First-principles data

At the RPBE-D3//r²SCAN+rVV10 level, SiH₃(NiPr₂) adsorption on clean P4_2/mnm SnO₂(110) (associative (non-dissociative) adsorption at 0.78 nm⁻²) (remark: not checked against measurements; depends on the slab's thickness; at best metastable, as a reacted form is lower in r2SCAN+rVV10) shows an electronic adsorption energy ΔE_ads, exothermic negative of -1.13 eV.
At the PBEsol level, a single platinum atom on the (100) face of tantalum (remark: the same calculation in r2SCAN+rVV10 missed its lab check on metal adatoms) shows an atomic adsorption energy with respect to the isolated atom (negative means binding) of -8.129 eV.
According to transition-state theory on RPBE with PBEsol's prefactor, an isolated Nb adatom at the A-type step (square microfacet) of Ru(0001) (remark: the same calculation in r2SCAN+rVV10 missed its lab check on barriers) has an adatom jump rate per path on the terrace at 25 °C of 86000 s⁻¹, an adatom jump rate per path on the terrace at 100 °C of 2.8e+06 s⁻¹, an adatom jump rate per path on the terrace at 250 °C of 1.5e+08 s⁻¹ and an adatom jump rate per path on the terrace at 400 °C of 1.3e+09 s⁻¹.
According to TASK on r²SCAN geometries, Zn₂SnO₄ (P₄₁₂₂):Mo_Zn 6.25%, 1.5×10²¹ cm⁻³ (uncharged dopants in a regular array, each next to 6 oxygen atoms, r2SCAN lattice as before doping, SOC ignored) (remark: not checked against measurements) has an atom-projected weight of Mo at the conduction band edge E_C of 1.3 % and an E_c(minority spin) − E_c(majority spin) of 0.049 eV.
According to r²SCAN+rVV10, RuO₄ on the Si(100)-(2×1):F surface, one F on every dimer atom (associative (non-dissociative) adsorption at 0.85 nm⁻²) (remark: at best metastable, as a reacted form is lower in r2SCAN+rVV10) has a nearest nonbonded approach of adsorbate Ru to surface F of 2.96 Å and a largest change in Ru-O bond length on adsorption of 0.025 Å.
At the r2SCAN level, interstitial vanadium diffusion in zinc blende GaAs in F4̄3m, #216 (path: the lowest for long-range travel, charge +2) (remark: this method missed its lab check) shows a diffusion barrier at -1.5% volume change under isotropic (hydrostatic) strain of 1.507 eV, a diffusion barrier at +1.5% volume change under isotropic (hydrostatic) strain of 1.366 eV, a lowest migration barrier over all orientations under -2% biaxial strain in the (001) plane of 1.517 eV, a lowest migration barrier over all orientations under +2% biaxial strain in the (001) plane of 1.307 eV, an E_m under [110] uniaxial stress at -1% strain (most favourable orientation) of 1.438 eV and an E_m under [110] uniaxial stress at +1% strain (most favourable orientation) of 1.392 eV.
According to LAK on r²SCAN geometries, a Zn atom (bonded to 4 O; 3.39 Å from the defect) at an O vacancy (charge +2; the missing O was bonded to 2 In and 1 Zn; nearest metals In at 2.4 Å, In at 2.4 Å, Zn at 2.7 Å, Zn at 3.0 Å and Zn at 3.4 Å) in a-InZnO (In:Zn = 1:3) (remark: such values missed their lab check; a learned potential made the glass) has a C_Q(⁶⁷Zn) of 22.6 MHz.
At the HSEsol level, a nearest-neighbor Sc_Hf–Hᵢ pair in monoclinic HfO₂ (lowest-energy configuration for each charge state) (remark: the pair may not be bound; not checked against measurements) shows a lowest principal value of the defect elastic dipole, q = -2, Fermi energy at the valence-band maximum (expansion positive) of -1.1 eV, an intermediate principal value of the elastic dipole tensor (positive = expansive) for charge state -2, Fermi level at the VBM of 4.5 eV and a largest principal value of the elastic dipole tensor in charge state -2 with the Fermi level at the VBM (positive for lattice expansion) of 15.8 eV.